{"compound": "tetragonal Cs₂PbCl₂Br₂", "space_group": "I4/mmm, No. 139", "method": "r2SCAN", "atomic volume [Å3/atom]": 41.4}
{"compound": "trigonal Y₂CN₂O₂", "space_group": "P-3m1, No. 164", "method": "r2SCAN+rVV10", "atomic volume [Å3/atom]": 13.8}
{"compound": "monoclinic KTiPSe₅ (110)", "space_group": "C2/m, No. 12", "system": "13.5 Å film", "method": "HSE06", "calculated E_g [eV]": 1.83}
{"compound": "monoclinic HfPt₂NiSi₄", "space_group": "Pm, No. 6", "system": "Al replacing Si (next to 2 Ni), 1 in 16", "method": "r2SCAN", "substitution energy E_sub [eV]": -0.38}
{"compound": "δ-LiAlO₂ (110)", "system": "5.5 Å film", "method": "LAK", "calculated smallest direct gap [eV]": 4.474}
{"compound": "CoPt₂Cu", "system": "film with its surfaces parallel to the (110) planes, about 8 Å thick", "method": "HSE06", "magnetic moment per atom [Bohr magnetons per atom]": 0.73}
{"compound": "cubic LiSr₄Ta₃O₁₂", "space_group": "Im-3m, No. 229", "method": "r2SCAN", "formation energy [eV atom⁻¹]": -3.22}
{"compound": "monoclinic Sn₂S₂SeTe", "space_group": "Pm, No. 6", "method": "HSE06+D3(BJ)", "remark": "doubtful: it includes the strain energy of another functional's geometry", "formation energy [eV atom⁻¹]": -0.38}
{"compound": "tetragonal Nb₅Ir₄Zn", "space_group": "P4/mmm, No. 123", "system": "neutral Ir vacancy (site 2 of 2), 40-atom cell, from the pure elements", "method": "r2SCAN+SOC", "remark": "doubtful: it includes the strain energy of another functional's geometry", "E_form [eV]": 3.06}
{"compound": "InBiO4", "space_group": "P2/c", "method": "r2SCAN50", "remark": "doubtful", "calculated max. energy gap near E_F [eV]": 4.087}
{"compound": "monoclinic PbSnS₂", "space_group": "P2₁/c, No. 14", "system": "Al replacing Pb, 1 in 8", "method": "r2SCAN+rVV10", "substitution energy E_sub [eV]": 0.20}
{"compound": "triclinic BeZnHg₃Te₅", "space_group": "P1, No. 1", "method": "HSE06", "crystal density [g/cc]": 7.059, "average nearest-neighbor distance ⟨d_NN⟩ [Å]": 2.607, "cell length a [Å]": 6.292, "length of lattice vector b [Å]": 7.655, "unit-cell edge length c [Å]": 7.711, "average bond length from Zn to its 4 closest atoms [Å]": 2.671}
{"compound": "VMo2CrN4", "space_group": "P-6m2", "system": "Nb substituting for Mo, 1 in 8", "method": "PBEsol", "average DOS within approximately ±0.4 eV of the Fermi level [states/eV per atom]": 0.459}
{"compound": "Pb2CdO2I2", "system": "sheet", "method": "HSE06", "ionization energy [eV]": 6.25}
{"compound": "In3SeF7", "space_group": "P3m1", "method": "PET-MAD-S 1.6+D3(BJ) (machine-learned potential)", "bulk modulus K [GPa]": 20}
{"compound": "tetragonal HoRh₂B₂C", "space_group": "I4/mmm, No. 139", "method": "PBEsol+SOC", "remark": "not the ground state", "average DOS within approximately ±0.2 eV of the Fermi level [states/eV per atom]": 0.984, "maximum site-projected spin moment [μ_B]": 3.513, "maximum absolute m_orb over all atomic sites [μ_B]": 3.919}